DFT results

According to ωB97M-V/SMD//B3LYP-D4, the aqueous cleavage of the Si-N bond of Si(NH2)3-NHSi(NH2)3 (a cluster model of silicon nitride) by HF with H3O⁺ (3 further explicit waters, etchant at 1 mol/L, its parts already together, associative path) (remark: this method missed its lab check; in ωB97M-V/SMD it lies below a neighboring minimum, so is no barrier from that side) has a Gibbs energy of the sixth transition state relative to the separated reactants (H transfer, 25 °C) of -127.2 kJ/mol.